First-principles data

YRh2B in Cmcm, orthorhombic; r2SCAN; number of electrons in occupied 4d states per Y atom 1.9; occupied Y 4d band centre relative to EF -2.84 eV; number of electrons in occupied 4d states per Rh atom 8.3; occupied Rh 4d band centre relative to EF -2.86 eV; number of electrons in occupied 2p states per B atom 2.3; occupied B 2p band centre relative to EF -4.15 eV
NaMoO(PO4) in C2/c, monoclinic; r²SCAN+U; E above hull 0.0 meV/atom; ρ_calc 4.00 g/cm³